Computed values

reaction Ru(C2H5)Cp(CO)2* → Ru(cyclo[CCHCHCHCH])(C2H5)(CO)2* + H* on Ru(0001) precovered with 1.3 (Cp) per nm², in-plane cell area 1.59 nm²
functional: harmonic transition-state theory on r²SCAN+rVV10//rev-vdW-DF2
remark: the same calculation in rev-vdW-DF2 missed its lab check on clean surfaces' barriers; may be too fast, as any rise to the separated fragments isn't counted
log10 kf(200 °C) in s⁻¹: 12.3
log10 kf(300 °C) in s⁻¹: 12.3
log10 kf(400 °C) in s⁻¹: 12.2
log₁₀ of the reaction probability per gas-surface collision at 300 °C, without blocking by the layer: 0.0